At the r2SCAN level, Ag$_2$Cd$_2$InGa in Pm (+2.4% biaxial strain in the (001) plane) shows a density of states within about 0.2 eV of the Fermi level of 0.318 states/eV per atom, an energy relative to the unstrained cell of 5.865 meV/atom and a mean in-plane stress, positive in tension of 1.834 GPa. At the LDA level, K$_2$MgCoH$_6$ in P-3m1 (at 10 GPa) shows a density of states within about 0.2 eV of the Fermi level of 0.234 states/eV per atom. According to LDA, L12 Pt$_3$Al (-2% biaxial strain in the (111) plane) has a density of states within about 0.2 eV of the Fermi level of 0.644 states/eV per atom and a mean Fermi velocity of 3.906 10⁵ m/s. According to PBEsol, NiGe2 in C2/m has a density of states within about 0.2 eV of the Fermi level of 0.331 states/eV per atom. According to TM, Nb$_5$Mn in Cmmm has a density of states within about 0.2 eV of the Fermi level of 0.989 states/eV per atom. At the r2SCAN level, Pt$_2$CoAl$_3$ in P4/mmm shows a density of states within about 0.2 eV of the Fermi level of 0.496 states/eV per atom. According to PBEsol+U+SOC, EuMg2Au2 in I4/mmm has a density of states within about 0.2 eV of the Fermi level of 0.484 states/eV per atom, a largest spin moment on one atom of 6.712 μB and a largest orbital moment on one atom, in size of 0.044 μB. According to GFN1-xTB (tight binding), GeSiC$_3$ in Imm2 (at 7.5 GPa) has a density of states within about 0.2 eV of the Fermi level of 0.062 states/eV per atom. At the r2SCAN+rVV10 level, InBi in P4/nmm (-1% uniaxial strain along [110]) (remark: doubtful: the k-mesh, or the interpolation on it, may be too coarse) shows a density of states within about 0.2 eV of the Fermi level of 0.230 states/eV per atom and a mean Fermi velocity of 6.128 10⁵ m/s. According to MS0, Sc2Cu2Ga in P4/mbm (+2.4% uniaxial strain along [110]) (remark: doubtful) has a density of states within about 0.2 eV of the Fermi level of 0.662 states/eV per atom. According to r2SCAN+SOC, La3Ru2Ge3 in C2/m (on the lattice of La3Ru2Sn3) has a density of states within about 0.2 eV of the Fermi level of 0.398 states/eV per atom. At the rev-vdW-DF2 level, VPd$_2$ in Immm (+2% biaxial strain in the (010) plane, other dimensions held) shows a density of states within about 0.2 eV of the Fermi level of 0.891 states/eV per atom and a mean Fermi velocity of 3.756 10⁵ m/s.